Calculated properties

At the HSE06 level, Si_C near the SiO$_{2}$/4H-SiC heterointerface, model 3 with both polar faces (C-terminated (000$\bar{1}$) 4H-SiC/SiO$_{2}$ interface 2, site 0.5 Å from it on the 4H-SiC side, bonded to 4 Si) (remark: one site in one model; includes a wider rearrangement of the stack; not converged with the cell's size; this method missed its lab check) shows a vertical level above valence band of 4H-SiC (charge +1 to 0) of 1.17 eV, a relaxation energy after the vertical transition (charge +1 to 0) of 0.54 eV, a vertical level above valence band of 4H-SiC (charge 0 to +1) of 0.15 eV, a relaxation energy after the vertical transition (charge 0 to +1) of 0.48 eV and a mass-weighted displacement ΔQ between the charge states (+1/0) of 1.2 amu^½ Å.